DFT results

r2SCAN meta-GGA run on AlAs, substitutional Ti impurity at the Al site (Ti_Al) finished: Bader charge of the Ti atom (defect charge +1) = 1.57 e, Bader charge of the Ti atom (defect charge 0) = 1.47 e, Bader charge of the Ti atom (defect charge -1) = 1.27 e
r2SCAN+rVV10 run on ordered In0.75Al0.25As (space group P-43m), Ti in an interstitial position (Ti_i), ordered phase of the alloy finished: Bader charge of the Ti atom (defect charge +4) = 1.50 e, Bader charge of the Ti atom (defect charge +3) = 1.38 e, Bader charge of the Ti atom (defect charge +2) = 1.23 e, Bader charge of the Ti atom (defect charge +1) = 1.03 e
r2SCAN+rVV10 run on α-SnO (space group P4/nmm), substitutional Ti impurity at the Sn site (Ti_Sn) finished: Bader charge of the Ti atom (defect charge +1) = 1.84 e
r2SCAN meta-GGA run on ordered Ga0.125Al0.875N (space group Cm), Ti in an interstitial position (Ti_i), ordered phase of the alloy finished: Bader charge of the Ti atom (defect charge +4) = 1.93 e, Bader charge of the Ti atom (defect charge +3) = 1.61 e, Bader charge of the Ti atom (defect charge +2) = 1.24 e, Bader charge of the Ti atom (defect charge 0) = 1.08 e, Bader charge of the Ti atom (defect charge -1) = 1.53 e, Bader charge of the Ti atom (defect charge -2) = 1.47 e
r2SCAN meta-GGA run on rhombohedral LaAlO3, Ti in an interstitial position (Ti_i) finished: Bader charge of the Ti atom (defect charge +1) = 1.27 e, Bader charge of the Ti atom (defect charge 0) = 1.15 e